First-principles data

Compound	System	Theory	Remark	Size of the quadrupole coupling C_Q of ²H (mean over the 4 sites where it's bonded to 1 In and 1 Ga) [MHz]	Size of the quadrupole coupling C_Q of ²H (mean over the 3 sites where it's bonded to 1 In and 1 Zn) [MHz]
underdense amorphous InGaZnO4 of density 4.75 g/cm³	H on metal at an O vacancy holding one H (charge -1; with two electrons trapped on metals)	r2SCAN	such values missed their lab check, which had only other elements; a learned potential made the glass; some sites may ionize in a larger cell; some sites aren't minima in HSE06; some sites include a lasting rearrangement of the glass; most sites are probably less stable than at charge +1	0.078	0.063